First-principles data

- FeNiB2 (space group #31): GGA-PBEsol density of states within about 0.4 eV of the Fermi level 0.484 states/eV per atom
- TiV3O8 (space group #65), N_O center (site 1 of 3), sublattice concentration 1/16: GGA-PBE density of states within about 0.4 eV of the Fermi level 0.389 states/eV per atom, spin polarisation near the Fermi level 75.52 %, net spin moment of the cell 4.996 μB, largest spin moment on one atom 0.989 μB
- TaSi3C4 (space group #156): revPBE density of states within about 0.4 eV of the Fermi level 0.275 states/eV per atom
- Ta2Te3S (space group P3m1): LDA density of states within about 0.4 eV of the Fermi level 0.583 states/eV per atom
- TiNbCo4 (space group F-43m), neutral Nb vacancy, 24-atom cell: r²SCAN density of states within about 0.4 eV of the Fermi level 1.116 states/eV per atom, spin polarisation near the Fermi level -24.72 %, net spin moment of the cell 18.41 μB, largest spin moment on one atom 1.471 μB
- Au3Sb4Sn2 (space group #164), Ga_Sb center (site 2 of 2), 25% Ga-doped: GGA-PBEsol density of states within about 0.4 eV of the Fermi level 0.380 states/eV per atom
- CoPtNi (space group #156), Pd_Ni center, 25% Pd-doped: LDA density of states within about 0.4 eV of the Fermi level 1.199 states/eV per atom, spin polarisation near the Fermi level -57.19 %, net spin moment of the cell 10.47 μB, largest spin moment on one atom 1.819 μB
- W3MoSi8 (space group #47): GGA-PBE density of states within about 0.4 eV of the Fermi level 0.136 states/eV per atom
- MoGeSi (space group #31), Al_Ge center (10-fold site), 25% Al-doped: PBEsol+SOC density of states within about 0.4 eV of the Fermi level 0.259 states/eV per atom
- Si5C4Ge (space group #44), B_C center (site 1 of 2), 25% B-doped: TPSS density of states within about 0.4 eV of the Fermi level 0.083 states/eV per atom
- Si6GeC3Sn2 (space group #8): r²SCAN (remark: doubtful) density of states within about 0.4 eV of the Fermi level 0.092 states/eV per atom
- HfReSi (space group #189), Ga_Si center (9-fold site), 11.1% Ga-doped: r²SCAN density of states within about 0.4 eV of the Fermi level 0.332 states/eV per atom
- LuCu5 (space group #216), Pt_Cu center (6-fold site), sublattice concentration 1/20: rev-vdW-DF2 density of states within about 0.4 eV of the Fermi level 0.451 states/eV per atom
- cubic V3Si, As_Si center, 25% As-doped: PBE+SOC (remark: doubtful) density of states within about 0.4 eV of the Fermi level 1.056 states/eV per atom
- delta-TiH2, neutral Vac_Ti center, supercell of 48 atoms: GGA-PBE density of states within about 0.4 eV of the Fermi level 0.406 states/eV per atom
- Ti3SeS2 (space group #8), Hf_Ti center (next to 3 S and 3 Se), sublattice concentration 1/18: GFN1-xTB (tight binding) density of states within about 0.4 eV of the Fermi level 2.389 states/eV per atom
- TaNbC2 (space group #187), P_C center (next to 3 Nb and 3 Ta), biaxial ε∥ = +1.5% on (0001), 25% P: BLYP density of states within about 0.4 eV of the Fermi level 0.633 states/eV per atom
- NbWS4 (space group #187), neutral Li_i center, supercell of 24 atoms: GFN1-xTB (tight binding) density of states within about 0.4 eV of the Fermi level 0.397 states/eV per atom
- WSiC2 (space group P63mc), Bi substituting for Si, 12.5% Bi: GGA-PBE density of states within about 0.4 eV of the Fermi level 0.366 states/eV per atom
- SnSi2Ge3 (space group #156), Fe_Sn center, sublattice concentration 1/4: GGA-PBEsol density of states within about 0.4 eV of the Fermi level 0.256 states/eV per atom, spin polarisation near the Fermi level -17.25 %, net spin moment of the cell 2.15 μB, largest spin moment on one atom 1.814 μB
- TaMoCN (space group #156), Sb_Ta center (site 3 of 3), 11.1% Sb-doped: AM05 density of states within about 0.4 eV of the Fermi level 0.352 states/eV per atom
- Pd5Au3 (space group #139): WC (remark: doubtful) density of states within about 0.4 eV of the Fermi level 0.879 states/eV per atom, energy of mixing from Au and Pd in the Fm-3m structure -76.19 meV/atom
- BaSn3 (space group #194), neutral Vac_Ba center, supercell of 24 atoms: LAK density of states within about 0.4 eV of the Fermi level 0.447 states/eV per atom
- Ta2Nb2As4Sb3P (space group #8): GGA-PBEsol (remark: doubtful: the average over energy may be far from the value at the Fermi level itself, and can even change the other way) density of states within about 0.4 eV of the Fermi level 0.190 states/eV per atom
- CaMg2Ni3H9 (space group #164): GGA-PBEsol density of states within about 0.4 eV of the Fermi level 0.133 states/eV per atom, energy of mixing from CaNiH3 and MgNiH3 in the R-3m structure 0.157 meV/atom
- Pt2Sn3 (space group P63/mmc), Bi substituting for Sn (6-fold site), 5.56% Bi: GGA-PBEsol density of states within about 0.4 eV of the Fermi level 0.329 states/eV per atom
- W5Mo2C7 (space group Cm), neutral W vacancy (site 4 of 5), 42-atom cell: r²SCAN density of states within about 0.4 eV of the Fermi level 0.204 states/eV per atom
- Zr3VC4 (space group #221): TPSS density of states within about 0.4 eV of the Fermi level 0.380 states/eV per atom
- NaTi2O4 (space group #227): r²SCAN density of states within about 0.4 eV of the Fermi level 0.321 states/eV per atom
- WN (space group #194), neutral N_i center, supercell of 32 atoms: r²SCAN density of states within about 0.4 eV of the Fermi level 0.314 states/eV per atom
- VWMo2Si8 (space group #119), neutral Va_Si center (next to 3 Mo, 5 Si and 2 W), supercell of 24 atoms: r²SCAN density of states within about 0.4 eV of the Fermi level 0.401 states/eV per atom
- YPtGa3 (space group #119), neutral Vac_Ga center (4-fold site), supercell of 25 atoms: LDA density of states within about 0.4 eV of the Fermi level 0.470 states/eV per atom